Within r2SCAN, In/Nb co-substituted Pca2₁ HfO2 (In on 12.5% of cation sites, Nb on 12.5% of cation sites) (no applied stress, random alloy modelled by one Hf24In4Nb4O64 SQS, single-domain, axis convention: 1 the longest axis, 3 parallel to P on the fluorite-referenced branch) (remark: not checked against measurements) is found to have a piezoelectric modulus d33 of -1.8 pm/V, a piezoelectric modulus d31 of -8.7 pm/V, a piezoelectric modulus d32 of -1.4 pm/V, a piezoelectric modulus d15 of -5.8 pm/V, a piezoelectric modulus d24 of 7.3 pm/V and a thin-film piezoelectric coefficient d33,f along c, substrate-clamped of -4.12 pm/V.
Sc-substituted wurtzite ZnO (cation-site fraction 4.17%) with compensating cation vacancies (cation-site fraction 2.08%) (0 GPa, Zn45Sc2O48 quasirandom supercell, single configuration, one polar domain) was studied in LDA (remark: the same calculation in r2SCAN+rVV10 missed its lab check; functionals disagree widely), where its piezoelectric modulus d33 equals 39.6 pm/V and its thin-film piezoelectric coefficient d33,f along c, substrate-clamped equals 20.03 pm/V.
Within HSE06, hexagonal wurtzite Al0.75Sc0.25N having Mg on 6.25% of its cation sites and compensating vacancies on 2.08% of its N sites (0 GPa, Al33Sc12Mg3N47 quasirandom supercell, single configuration, one polar domain) (remark: the same calculation in r2SCAN+rVV10 missed its lab check) is found to have a piezoelectric modulus d33 of 18.4 pm/V, a piezoelectric modulus d31 of -6.5 pm/V, a piezoelectric modulus d15 of -2.6 pm/V and a thin-film piezoelectric coefficient d33,f along c, substrate-clamped of 11.14 pm/V.
Within HSE06, lithium- and yttrium-codoped wurtzite ZnO, with 16.7% and 16.7% of cation sites occupied, respectively (0 GPa, Zn32Li8Y8O48 quasirandom supercell, single configuration, one polar domain) (remark: the same calculation in r2SCAN+rVV10 missed its lab check) is found to have a piezoelectric modulus d33 of 19.2 pm/V, a piezoelectric modulus d31 of -7.9 pm/V, a piezoelectric modulus d15 of -8.6 pm/V and a thin-film piezoelectric coefficient d33,f along c, substrate-clamped of 10.57 pm/V.
orthorhombic Pca2₁ Hf0.5Zr0.5O2 (no applied stress, random alloy modelled by one Hf16Zr16O64 SQS, single-domain, axis convention: 1 the longest axis, 3 parallel to P on the fluorite-referenced branch) was studied in LDA (remark: not checked against measurements), where its piezoelectric modulus d33 equals -3.0 pm/V, its piezoelectric modulus d31 equals -1.1 pm/V, its piezoelectric modulus d32 equals -2.3 pm/V, its piezoelectric modulus d15 equals -1.8 pm/V, its piezoelectric modulus d24 equals 8.1 pm/V and its thin-film piezoelectric coefficient d33,f along c, substrate-clamped equals -4.16 pm/V.
Y-substituted wurtzite AlN (16.7% of all cation sites) with neighboring c-plane cation layers filled one by one (single-domain configuration, supercell of Al40Y8N48, σij = 0 for all components) was studied in LDA (remark: the same calculation in r2SCAN+rVV10 missed its lab check), where its piezoelectric modulus d33 equals 7.4 pm/V, its piezoelectric modulus d31 equals -3.1 pm/V, its piezoelectric modulus d15 equals -11.9 pm/V and its thin-film piezoelectric coefficient d33,f along c, substrate-clamped equals 4.91 pm/V.
polar orthorhombic (Pca21) HfO2 with Sc on 3.12% of the cation sites and F on 1.56% of the anion sites (no applied stress, random alloy modelled by one Hf31ScO63F SQS, single-domain, axis convention: 1 the longest axis, 3 parallel to P on the fluorite-referenced branch) was studied in LDA (remark: not checked against measurements), where its piezoelectric modulus d33 equals -2.4 pm/V, its piezoelectric modulus d31 equals -1.4 pm/V, its piezoelectric modulus d32 equals -1.8 pm/V, its piezoelectric modulus d15 equals -1.7 pm/V, its piezoelectric modulus d24 equals 7.1 pm/V and its thin-film piezoelectric coefficient d33,f along c, substrate-clamped equals -3.51 pm/V.
Within r2SCAN+rVV10, calcium- and titanium-codoped wurtzite Al0.67Sc0.33N, with 2.08% and 2.08% of cation sites occupied, respectively (0 GPa, Al30Sc16TiCaN48 quasirandom supercell, single configuration, one polar domain) (remark: this method missed its lab check) is found to have a piezoelectric modulus d33 of 25.9 pm/V, a piezoelectric modulus d31 of -9.2 pm/V, a piezoelectric modulus d15 of -2.4 pm/V and a thin-film piezoelectric coefficient d33,f along c, substrate-clamped of 13.38 pm/V.
polar orthorhombic (Pca21) Hf0.5Zr0.5O2 with Ta on 3.12% of the cation sites and N on 1.56% of the anion sites (no applied stress, random alloy modelled by one Zr16Hf15TaO63N SQS, single-domain, axis convention: 1 the longest axis, 3 parallel to P on the fluorite-referenced branch) was studied in HSE06 (remark: not checked against measurements), where its piezoelectric modulus d33 equals -1.5 pm/V, its piezoelectric modulus d31 equals -4.6 pm/V, its piezoelectric modulus d32 equals -2.0 pm/V, its piezoelectric modulus d15 equals -4.1 pm/V, its piezoelectric modulus d24 equals 6.6 pm/V and its thin-film piezoelectric coefficient d33,f along c, substrate-clamped equals -3.28 pm/V.
Gd/Nb co-substituted Pca2₁ HfO2 (Gd on 12.5% of cation sites, Nb on 12.5% of cation sites) (no applied stress, random alloy modelled by one Hf24Gd4Nb4O64 SQS, single-domain, axis convention: 1 the longest axis, 3 parallel to P on the fluorite-referenced branch) was studied in PBEsol (remark: not checked against measurements), where its piezoelectric modulus d33 equals -2.9 pm/V, its piezoelectric modulus d31 equals -4.4 pm/V, its piezoelectric modulus d32 equals -2.0 pm/V, its piezoelectric modulus d15 equals -3.8 pm/V, its piezoelectric modulus d24 equals 10.3 pm/V and its thin-film piezoelectric coefficient d33,f along c, substrate-clamped equals -4.85 pm/V.
Lu/Nb co-substituted Pca2₁ ZrO2 (Lu on 6.25% of cation sites, Nb on 6.25% of cation sites) (no applied stress, random alloy modelled by one Zr28Lu2Nb2O64 SQS, single-domain, axis convention: 1 the longest axis, 3 parallel to P on the fluorite-referenced branch) was studied in r2SCAN (remark: not checked against measurements), where its piezoelectric modulus d33 equals -1.9 pm/V, its piezoelectric modulus d31 equals -4.8 pm/V, its piezoelectric modulus d32 equals -2.9 pm/V, its piezoelectric modulus d15 equals -4.1 pm/V, its piezoelectric modulus d24 equals 9.4 pm/V and its thin-film piezoelectric coefficient d33,f along c, substrate-clamped equals -4.08 pm/V.
Within r2SCAN+rVV10, Sr-substituted wurtzite Zn0.67Mg0.33O (4.17% cation-site substitution) (0 GPa, Zn30Mg16Sr2O48 quasirandom supercell, single configuration, one polar domain) (remark: this method missed its lab check) is found to have a piezoelectric modulus d33 of 18.1 pm/V, a piezoelectric modulus d31 of -8.1 pm/V, a piezoelectric modulus d15 of -12.0 pm/V and a thin-film piezoelectric coefficient d33,f along c, substrate-clamped of 8.45 pm/V.
Within LDA, wurtzite Al0.75Sc0.25N co-doped with 4.17% C and 4.17% O on the anion sublattice (0 GPa, Al36Sc12C2N44O2 quasirandom supercell, single configuration, one polar domain) (remark: the same calculation in r2SCAN+rVV10 missed its lab check) is found to have a piezoelectric modulus d33 of 23.0 pm/V, a piezoelectric modulus d31 of -8.1 pm/V, a piezoelectric modulus d15 of -2.6 pm/V and a thin-film piezoelectric coefficient d33,f along c, substrate-clamped of 13.03 pm/V.
Within PBEsol, Gd-substituted wurtzite Al0.75Sc0.25N (2.08% cation-site substitution) (0 GPa, Al35Sc12GdN48 quasirandom supercell, single configuration, one polar domain) (remark: the same calculation in r2SCAN+rVV10 missed its lab check) is found to have a piezoelectric modulus d33 of 18.3 pm/V, a piezoelectric modulus d31 of -6.8 pm/V, a piezoelectric modulus d15 of -3.3 pm/V and a thin-film piezoelectric coefficient d33,f along c, substrate-clamped of 10.47 pm/V.
Within PBEsol, Pca2₁ Hf0.5Zr0.5O2 with 12.5% Ga on cation sites, compensated by vacancies on 3.12% of O sites (no applied stress, random alloy modelled by one Hf14Zr14Ga4O62 SQS, single-domain, axis convention: 1 the longest axis, 3 parallel to P on the fluorite-referenced branch) (remark: not checked against measurements) is found to have a piezoelectric modulus d33 of -2.1 pm/V, a piezoelectric modulus d31 of -2.6 pm/V, a piezoelectric modulus d32 of -3.0 pm/V, a piezoelectric modulus d15 of -2.0 pm/V, a piezoelectric modulus d24 of 9.5 pm/V and a thin-film piezoelectric coefficient d33,f along c, substrate-clamped of -3.86 pm/V.
Within r2SCAN, Pca2₁ ZrO2 with 12.5% Er on cation sites, compensated by vacancies on 3.12% of O sites (no applied stress, random alloy modelled by one Zr28Er4O62 SQS, single-domain, axis convention: 1 the longest axis, 3 parallel to P on the fluorite-referenced branch) (remark: not checked against measurements; a more distorted form of the stress-free polar phase is lower) is found to have a piezoelectric modulus d33 of -1.2 pm/V, a piezoelectric modulus d31 of -0.5 pm/V, a piezoelectric modulus d32 of -2.8 pm/V, a piezoelectric modulus d15 of -0.5 pm/V, a piezoelectric modulus d24 of 10.7 pm/V and a thin-film piezoelectric coefficient d33,f along c, substrate-clamped of -2.30 pm/V.
Within r2SCAN, wurtzite ZnO with Cd on 33.3% of the cation sites (stress-free, one quasi-random Zn32Cd16O48 cell, single domain) (remark: the same calculation in r2SCAN+rVV10 missed its lab check) is found to have a piezoelectric modulus d33 of 19.2 pm/V, a piezoelectric modulus d31 of -9.1 pm/V, a piezoelectric modulus d15 of -17.8 pm/V and a thin-film piezoelectric coefficient d33,f along c, substrate-clamped of 8.09 pm/V.
Within r2SCAN, polar orthorhombic (space group No. 29) HfO2 co-substituted with Al (12.5% of cation sites) and Ge (6.25% of cation sites) plus compensating O-site vacancies (3.12% of O sites) (no applied stress, random alloy modelled by one Hf26Al4Ge2O62 SQS, single-domain, axis convention: 1 the longest axis, 3 parallel to P on the fluorite-referenced branch) (remark: not checked against measurements; the polar phase is strongly distorted; uncertain, as one strain is very soft) is found to have a piezoelectric modulus d33 of -1.6 pm/V, a piezoelectric modulus d31 of -5.2 pm/V, a piezoelectric modulus d32 of -0.9 pm/V, a piezoelectric modulus d15 of -14.1 pm/V and a piezoelectric modulus d24 of 3.7 pm/V.
Within PBEsol, polar orthorhombic (Pca21) Hf0.5Zr0.5O2 with Y on 3.12% of the cation sites and H on 1.56% of the anion sites (no applied stress, random alloy modelled by one Zr16Hf15YO63H SQS, single-domain, axis convention: 1 the longest axis, 3 parallel to P on the fluorite-referenced branch) (remark: not checked against measurements) is found to have a piezoelectric modulus d33 of -2.3 pm/V, a piezoelectric modulus d31 of -2.2 pm/V, a piezoelectric modulus d32 of -2.5 pm/V, a piezoelectric modulus d15 of -2.6 pm/V, a piezoelectric modulus d24 of 8.4 pm/V and a thin-film piezoelectric coefficient d33,f along c, substrate-clamped of -3.80 pm/V.
calcium- and hafnium-codoped wurtzite AlN, with 8.33% and 8.33% of cation sites occupied, respectively (0 GPa, Al40Ca4Hf4N48 quasirandom supercell, single configuration, one polar domain) was studied in LDA (remark: the same calculation in r2SCAN+rVV10 missed its lab check), where its piezoelectric modulus d33 equals 10.8 pm/V, its piezoelectric modulus d31 equals -4.4 pm/V, its piezoelectric modulus d15 equals -3.9 pm/V and its thin-film piezoelectric coefficient d33,f along c, substrate-clamped equals 6.91 pm/V.
Within r2SCAN+rVV10, zinc- and hafnium-codoped wurtzite AlN, with 8.33% and 8.33% of cation sites occupied, respectively (0 GPa, Al40Zn4Hf4N48 quasirandom supercell, single configuration, one polar domain) (remark: this method missed its lab check) is found to have a piezoelectric modulus d33 of 7.6 pm/V, a piezoelectric modulus d31 of -3.1 pm/V, a piezoelectric modulus d15 of -2.9 pm/V and a thin-film piezoelectric coefficient d33,f along c, substrate-clamped of 5.43 pm/V.
Within r2SCAN, zinc- and silicon-codoped wurtzite AlN, with 12.5% and 12.5% of cation sites occupied, respectively (0 GPa, Al36Zn6Si6N48 quasirandom supercell, single configuration, one polar domain) (remark: the same calculation in r2SCAN+rVV10 missed its lab check) is found to have a piezoelectric modulus d33 of 4.2 pm/V, a piezoelectric modulus d31 of -1.9 pm/V, a piezoelectric modulus d15 of -2.7 pm/V and a thin-film piezoelectric coefficient d33,f along c, substrate-clamped of 3.20 pm/V.
Within PBEsol, beryllium- and hafnium-codoped wurtzite AlN, with 8.33% and 8.33% of cation sites occupied, respectively (0 GPa, Al40Be4Hf4N48 quasirandom supercell, single configuration, one polar domain) (remark: the same calculation in r2SCAN+rVV10 missed its lab check) is found to have a piezoelectric modulus d33 of 10.8 pm/V, a piezoelectric modulus d31 of -4.1 pm/V, a piezoelectric modulus d15 of -2.9 pm/V and a thin-film piezoelectric coefficient d33,f along c, substrate-clamped of 7.33 pm/V.
Within r2SCAN+rVV10, indium- and lanthanum-codoped wurtzite AlN, with 12.5% and 12.5% of cation sites occupied, respectively (0 GPa, Al36In6La6N48 quasirandom supercell, single configuration, one polar domain) (remark: this method missed its lab check) is found to have a piezoelectric modulus d33 of 7.8 pm/V, a piezoelectric modulus d31 of -3.5 pm/V, a piezoelectric modulus d15 of -6.6 pm/V and a thin-film piezoelectric coefficient d33,f along c, substrate-clamped of 5.32 pm/V.